DFT results

| Compound | Symmetry | Case | Theory | Surface energy per unit area [J m-2] |
|---|---|---|---|---|
| (110)-oriented tetragonal Rb3BrI2 surface | #123 | film thickness 12.1 Å | PET-OMAD-S (machine-learned potential) | 0.13 |